Simulation summary

formula & space group & method & result \\
\hline
SrSiO3 & Pm-3m & HSE & magnetic moment per atom 0.00 μ_B/atom \\
tetragonal Be$_{2}$ZnHgTe$_{4}$ & I-4, no. 82 & DD-r2SCANH with spin-orbit coupling & calculated VBM–CBM gap 1.96 eV \\
LaYO2(O2) & Cm & DD-r2SCANH with spin-orbit coupling & calculated VBM–CBM gap 6.55 eV \\
Li$_{5}$Cu$_{3}$Hf$_{2}$Ti$_{2}$O$_{12}$ & C2 & r²SCAN & magnetic moment per atom 0.00 μ_B/atom \\
Al$_{2}$Ge$_{7}$Se & I$\bar{4}$m2 & r2SCAN+rVV10 & magnetic moment per atom 0.00 μ_B/atom \\
Ca$_{2}$TaN$_{3}$ & Cmc2$_{1}$ & r²SCAN & formation energy from the elements -1.48 eV per atom \\
CuInTeS & I212121 & r2SCAN+rVV10 & crystal density 5.58 g/cc; energy relative to competing phases 47 meV per atom; cohesive energy per atom 3.53 eV per atom \\
HgGaAlGeAs$_{4}$ & Pc & HSE & calculated VBM–CBM gap 0.93 eV \\
La$_{3}$BeTiTe$_{3}$S$_{4}$ & P6$_{3}$ & HSE & calculated minimum vertical gap between the valence and conduction bands 1.44 eV; calculated band gap with SOC 1.39 eV \\
MgAl$_{2}$S$_{4}$ & R$\bar{3}$m & MPB, on r2SCAN with the gap of HSE06 & min. wavelength for anomalous dispersion (negative β$_{2}$) in a waveguide 651 nm \\
Ba5Ta4O15 & P-3m1 & Meep, on r2SCAN with the gap of HSE06 & polarization extinction ratio (PER) of the wire grid at 193 nm 22.3 dB; wire grid polarizer transmission (193 nm) 25 % \\
Sc$_{3}$TiCo$_{4}$ & Im$\bar{3}$m & PBEsol, quasi-harmonic to first order & orientationally averaged linear TEC α at T = 300 K (GGA-PBEsol) 8.8 10⁻⁶/K; linear thermal expansivity α averaged from 300 K to 1000 K using the PBEsol functional 8.8 10⁻⁶/K; Grüneisen γ (PBEsol, 300 K) 1.28; (∂P/∂T)_V at 300 K from PBEsol 3.57 MPa/K \\